DFT results

Within N12, CoIr2Ni in C2/m (-0.75% uniaxial strain along [100]) is found to have a total magnetic moment per atom of 0.5 μB per atom.
CdCl3Fr in P6_3/mmc was studied in r²SCAN, where its E_f equals -1.8 eV atom⁻¹.
GeTi3 in Pm-3n was studied in HSE06, where its lowest zone-center optical phonon frequency (negative if imaginary) equals 117.8 1/cm.
Au2MgMnN2Ni4 in I4/mmm (-1% biaxial strain in the (100) plane) was studied in vdW-DF-cx (remark: not the ground state), where its total magnetic moment per atom equals 0.4 μB per atom.
Within r²SCAN, CrNb5 in Cmmm (remark: without LO-TO splitting) is found to have a highest-frequency Γ mode without LO–TO splitting of 245 1/cm.
Ca5VO6 in C2/m was studied in HSE06 (remark: not the ground state), where its cell parameter a equals 5.771 Å, its b-axis length equals 9.995 Å, its unit-cell parameter c equals 5.762 Å, its mass per unit volume equals 3.681 g/cm³, its mean nearest-neighbour (NN) spacing equals 2.308 Å and its conventional unit cell angle β equals 109.5 degrees.
In the lab, unstrained CaO (Fm-3m) shows a static permittivity of 11.8 (ceramic, at 1 MHz). Within PBEsol, rocksalt burnt lime in Fm-3m (+0.8% biaxial strain in the (111) plane) is found to have an εs of 16.
Within PBEsol, ordered Ba0.5Sr0.5AgSb0.5As0.5 in C2/m (remark: doubtful: it relaxed to a cell whose proportions differ from the given one's by over 8%) is found to have a mean atomic volume of 27 Å³/atom.
LiO2Sc in P6_3/mmc was studied in optB88-vdW, where its E_f equals -3.2 eV atom⁻¹.
ilmenite-type calcium metaplumbate was studied in PBEsol, where its elastic modulus C33 equals 141.3 GPa, its elastic modulus C44 equals 46.67 GPa, its Poisson's ratio (Voigt–Reuss–Hill average) equals 0.321, its longitudinal wave velocity of the polycrystalline aggregate equals 5.050 km s⁻¹, its vt (polycrystal) equals 2.595 km s⁻¹ and its Debye temperature derived from elastic moduli equals 355.9 K.
Nb2Pd in Fmmm (-0.5% biaxial strain in the (100) plane) was studied in OFR2, where its mean atomic volume equals 16 Å³/atom.
Within LDA, Pb2Pt in Fm-3m is found to have a D(E) averaged from about 0.2 eV below to about 0.2 eV above EF of 0.510 states/eV per atom, an average Fermi velocity of 8.649 10⁵ m/s, a Hill shear modulus of 15.65 GPa, a modulus of elasticity (Hill average) of 44.41 GPa, an elastic modulus C11 of 131.2 GPa and an elastic modulus C12 of 70.29 GPa.
Within PBEsol, InLa2OSc in P4/mmm (remark: without LO-TO splitting) is found to have a highest-frequency Γ mode without LO–TO splitting of 378 1/cm.
Within PBEsol, AuSnSb in P3m1 (remark: without LO-TO splitting) is found to have a highest-frequency Γ mode without LO–TO splitting of 132 1/cm.
Within r²SCAN, BiO6ScSr2 in R-3 (on the lattice of Ba2ScBiO6) is found to have a lowest zone-center optical phonon frequency (negative if imaginary) of -33.21 1/cm.
Within LDA, HfTa2W3 in Cmm2 is found to have a mean atomic volume of 17 Å³/atom.
Within r²SCAN, ordered Sr1.5Ca0.5SO in P4/mmm (remark: doubtful: the cell and its end members may not have kept one structure) is found to have an energy of mixing ΔE_mix (reference states: Sr3CaO4 and Sr3CaS4, both in space group Pm-3m) of 284.6 meV atom⁻¹.
Within WC, ordered Zn0.5Cd0.5Se in P4/mmm is found to have a lowest zone-center optical phonon frequency (negative if imaginary) of -31.21 1/cm.
Ge4SnTe5 in R-3m was studied in PET-MAD-S 1.6 (machine-learned potential), where its elastic modulus C44 equals 49.86 GPa, its Poisson's ratio (Voigt–Reuss–Hill average) equals 0.217, its longitudinal wave velocity of the polycrystalline aggregate equals 3.747 km s⁻¹, its vt (polycrystal) equals 2.253 km s⁻¹ and its Debye temperature derived from elastic moduli equals 245.0 K.
ordered Ga0.8Al0.2P0.6As0.4 in R3m (-3% biaxial strain in the (10-10) plane) was studied in r²SCAN, where its lowest zone-center optical phonon frequency (negative if imaginary) equals 47.52 1/cm, its ε∞ (isotropic average) equals 9.425 and its zero-frequency electronic refractive index (directional average) equals 3.070.
MoPd3Ti4 in P4/mmm was studied in r²SCAN, where its D(E) averaged from about 0.2 eV below to about 0.2 eV above EF equals 1.102 states/eV per atom.
C2HfNNb2 in P3m1 was studied in PET-OMat-S (machine-learned potential), where its elastic modulus C44 equals 178.7 GPa, its Poisson's ratio (Voigt–Reuss–Hill average) equals 0.248, its longitudinal wave velocity of the polycrystalline aggregate equals 6.984 km s⁻¹, its vt (polycrystal) equals 4.045 km s⁻¹ and its Debye temperature derived from elastic moduli equals 589.8 K.
Within r²SCAN+D3(BJ), HS2Ta in R3m is found to have a reciprocal of the direction-averaged inverse hole effective mass of 0.819 m_e.
Within LDA, B2 CuPd (remark: without LO-TO splitting) is found to have a highest-frequency Γ mode without LO–TO splitting of 230 1/cm.
SSc3Se2 in Immm (+2% uniaxial strain along [001]) was studied in r²SCAN, where its D(E) averaged from about 0.2 eV below to about 0.2 eV above EF equals 0.521 states/eV per atom, its ΔE vs. the undeformed cell equals 2.397 meV atom⁻¹ and its σ_uniaxial (tensile > 0) equals 2.012 GPa.
Cs2MgPbSe4 in I-42m (on the lattice of Cs2MgPbTe4) was studied in PBEsol+D3, where its lowest zone-center optical phonon frequency (negative if imaginary) equals 34.56 1/cm.
Within r²SCAN+SOC, Al2Sr in I4_1/amd is found to have a D(E) averaged from about 0.2 eV below to about 0.2 eV above EF of 0.594 states/eV per atom.
Within HSE12s, LaSbSn2 in P4/mmm (remark: without LO-TO splitting) is found to have a highest-frequency Γ mode without LO–TO splitting of 141 1/cm.
Within PBEsol, LiNi9Pd2 in P-3m1 is found to have a compression modulus of 194 GPa.
Within PET-MAD-S 1.6 (machine-learned potential), CHfSW in P-6m2 is found to have a lowest zone-center optical phonon frequency (negative if imaginary) of 62.09 1/cm.
BiIn2Ni3 in P6/mmm was studied in SevenNet-0 (machine-learned potential) (remark: without LO-TO splitting), where its highest-frequency Γ mode without LO–TO splitting equals 217 1/cm.
MnGaSi in I4/mmm was studied in HSE06 (remark: without LO-TO splitting), where its highest-frequency Γ mode without LO–TO splitting equals 504 1/cm.